Simulation summary

Co(0001) (clean surface), ordered monolayer of the sulfonic acid C4H10O3S (R-SO3H → RSO3* + ½ H2, R = butyl) | r2SCAN+rVV10 on rev-vdW-DF2 geometries (remark: this kind of calculation missed its lab check) | most favourable monolayer density in terms of energy per molecule (of 3.17, 3.81 and 4.76) 3.17 molecules/nm²
W(110) (clean surface), ordered monolayer of the alcohol C8H18O (R-OH → RO* + ½ H2, R = octyl) | BEEF-vdW on rev-vdW-DF2 geometries (remark: this kind of calculation missed its lab check) | most favourable monolayer density in terms of energy per molecule (of 3.54, 4.04 and 4.72) 4.04 molecules/nm²
bare monoclinic HfO2(001), ordered monolayer of the carboxylic acid C19H38O2 (R-COOH → RCOO* + H*, R = octadecyl, H* on a surface anion) | optB88-vdW on rev-vdW-DF2 geometries (remark: this kind of calculation missed its lab check; at one density or more, includes a rearrangement of the surface) | surface coverage giving the lowest energy per molecule, out of 2.53 and 3.79 2.53 molecules/nm²
bare Cu(100), ordered monolayer of the carboxylic acid C19H38O2 (R-COOH → RCOO* + ½ H2, R = octadecyl) | rev-vdW-DF2 (remark: this kind of calculation missed its lab check) | most favourable monolayer density in terms of energy per molecule (of 3.94, 4.51 and 5.26) 5.26 molecules/nm²
clean anatase TiO2(101) surface, ordered monolayer of the carboxylic acid C13H26O2 (R-COOH → RCOO* + H*, R = dodecyl, H* on a surface anion) | BEEF-vdW on rev-vdW-DF2 geometries (remark: this kind of calculation missed its lab check) | most favourable monolayer density in terms of energy per molecule (of 2.58, 3.45 and 5.17) 2.58 molecules/nm²
Mo(110) (clean surface), ordered monolayer of the thiol C6H6S (R-SH → RS* + ½ H2, R = phenyl) | rev-vdW-DF2 (remark: this kind of calculation missed its lab check) | most favourable monolayer density in terms of energy per molecule (of 3.58, 4.09 and 4.77) 3.58 molecules/nm²
clean TiN(100) surface, ordered monolayer of the carboxylic acid C9H18O2 (R-COOH → RCOO* + ½ H2, R = octyl) | r2SCAN+rVV10 on rev-vdW-DF2 geometries (remark: this kind of calculation missed its lab check) | most favourable monolayer density in terms of energy per molecule (of 3.2, 3.74 and 4.48) 4.48 molecules/nm²
clean Cu2O(111) surface, ordered monolayer of the carboxylic acid C19H38O2 (R-COOH → RCOO* + H*, R = octadecyl, H* on a surface anion) | r2SCAN+rVV10 on rev-vdW-DF2 geometries (remark: this kind of calculation missed its lab check; a non-stoichiometric surface may be more stable; at one density or more, not every molecule is bonded to the surface; at one density or more, protons moved, so the layer isn't quite the equation's product; at one density or more, includes a rearrangement of the surface) | surface coverage giving the lowest energy per molecule, out of 3.23 and 4.84 3.23 molecules/nm²